{"compound": "TlBF4", "space_group": "No. 62", "method": "r²SCAN+rVV10", "mass per unit volume [g/cm³]": 5.47, "energy relative to the most stable decomposition products [meV/atom]": -154, "crystal binding energy relative to isolated atoms [eV per atom]": 4.88}
{"compound": "Al2O3: α-Al2O3 with 1 Hf added, and 1 Al and 2 O removed, in charge state +1, structure d0318a", "method": "DFT-r2SCAN", "ΔE vs. initial structure [eV]": 0.03}
{"compound": "RbBr2F", "space_group": "No. 194", "method": "DFT-r2SCAN", "mass per unit volume [g/cm³]": 3.09, "energy relative to the most stable decomposition products [meV/atom]": 25}
{"compound": "sample of ZnTe grown at 900 °C (anion share 0.2) with 10^17 P and 10^17.5 S dopant atoms per cubic centimeter", "method": "HSE (33% exact exchange) defect energies in mass action", "common logarithm of the number of holes per cubic centimeter": 16.97, "common logarithm of the compensating charge per cubic centimetre": 12.88, "supersaturation Δμ [eV]": -0.902}
{"compound": "Li2PbO3", "space_group": "No. 15", "method": "r²SCAN+rVV10", "net spin moment [μB/atom]": 0.0}
{"compound": "threefold N in HfO2, 6 nm on 1.5 nm of SiO2", "method": "VASP (HSE06 single points, Freysoldt)", "binding energy [eV]": 0.000, "log10 of the gate threshold voltage drift in mV": 0.655, "log₁₀ of the gate current density J_g in A/cm²": -6.73, "log₁₀ of the random telegraph signal (RTS) noise in µV": 2.59}
{"compound": "BeGa2Te4(102) surface", "space_group": "No. 82", "system": "against: TiO2", "method": "HSE06, with the vacuum from r²SCAN+rVV10", "HSE06-calculated ionization energy (IE) [eV]": 5.58, "electron affinity (EA) from the HSE06 hybrid functional [eV]": 4.00}
{"compound": "Pd3Tl", "space_group": "Pm-3m", "method": "DFT-r2SCAN", "mass per unit volume [g/cm³]": 13.12, "crystal binding energy relative to isolated atoms [eV per atom]": 3.81, "D(E_F) [per eV per atom]": 0.857}